Calculated properties

Compound	Functional	Remark	Formation energy [eV]
Zr–VO–Al complex (threefold O site) in polar-phase HfO2 for Δμ(O) = −2 eV	HSE	Fermi level 2 eV below the conduction edge	4.04